compound  space group  system  functional  result
4H-SiC  P63mc  interstitial N, 4H polytype, charge 0, spin 1/2, about Cs symmetry, nucleus: C with 4 Si at 1.85 to 1.90 Å, 2.78 Å from the atom with the most spin, mean of 4 alike  HSE06  isotropic ¹³C hyperfine coupling a 16.9 MHz; axial ¹³C hyperfine coupling b (A∥ = a + 2b) 2.68 MHz; net spin on the atom (in its Voronoi cell) 0.025 electrons; net s spin on the atom (in its PAW sphere) 0.003 electrons; net p spin on the atom (in its PAW sphere) 0.012 electrons
C  Fd-3m  Mg on C's site, charge 0, spin 1, about C3v symmetry, nucleus: C with 4 C at 1.54 to 1.56 Å, 2.53 Å from the atom with the most spin, mean of 3 alike  DD-PBE0 on HSE06 geometries  isotropic ¹³C hyperfine coupling a 3.24 MHz; axial ¹³C hyperfine coupling b (A∥ = a + 2b) -0.63 MHz; net spin on the atom (in its Voronoi cell) 0.011 electrons